Formula	Space group	Functional	Result
Ca2RhN2	I4/mmm, tetragonal	DFT (r2SCAN)	dNN(Rh–N) 1.86 Å; dNN(Ca–N) 2.45 Å
CaAgO2	Cmme, orthorhombic	DFT (r2SCAN)	atomic volume 13.3 Å³/atom
Ba3ScNb2O9	P-3m1	DFT (r2SCAN)	principal component of the electric field gradient at the scandium site -0.26 ×10²¹ V/m²; EFG asymmetry parameter η at the Sc site 0.00; Sc quadrupolar coupling constant CQ (absolute value) 1.37 MHz; highest-frequency Sc NQR line 0.295 MHz; principal component of the electric field gradient at the niobium site 0.18 ×10²¹ V/m²; EFG asymmetry parameter η at the Nb site 0.00
CaOs2O6	P-31m	r2SCAN + SOC	anisotropy constant K 43.2 MJ/m³; magnetic anisotropy energy (MAE) 16 meV per magnetic atom
TiRuZn	I4mm, tetragonal	DFT (r2SCAN)	Ti 3d electron count per atom (filled states) 2.9; mean energy of the filled titanium 3d states measured from the valence band edge -2.34 eV; Ru 4d electron count per atom (filled states) 7.6; mean energy of the filled ruthenium 4d states measured from the valence band edge -2.71 eV; Zn 3d electron count per atom (filled states) 9.9; mean energy of the filled zinc 3d states measured from the valence band edge -7.48 eV
K3PbIn3Br8	R-3m, rhombohedral	r2SCAN+rVV10	me* 0.51 mₑ
CaCo3Rh3As4	P-6m2, hexagonal	DFT (r2SCAN)	principal component of the electric field gradient at the calcium site -1.61 ×10²¹ V/m²; EFG asymmetry parameter η at the Ca site 0.05; Ca quadrupolar coupling constant CQ (absolute value) 1.59 MHz; highest-frequency Ca NQR line 0.340 MHz; principal component of the electric field gradient at the cobalt site -1.15 ×10²¹ V/m²; EFG asymmetry parameter η at the Co site 0.28
scheelite-type AgTcO4	I41/a	DFT (r2SCAN)	bulk elastic modulus 50 GPa
Y9Mg4Co	P63/mmc	DFT (r2SCAN)	Co local moment -0.42 Bohr magnetons
HoNiSn	Pnma, orthorhombic	DFT (r2SCAN)	modulus of elasticity in shear 47.1 GPa; Young's modulus (Y) 122 GPa; Poisson's ratio 0.30; density 9.54 g/cm³; bulk modulus (K) 99.5 GPa; AU 0.42
KAg5Cl8	P-1, triclinic	r2SCAN+rVV10	formation energy relative to the convex hull 39 meV per atom; cohesive energy Ec 2.81 eV atom⁻¹; density 4.38 g/cm³
TiTaCo	Fddd, orthorhombic	DFT (r2SCAN)	ρλ product along the least favorable axis 19.0 ×10⁻¹⁶ Ω m²; spin polarization of the current 11 %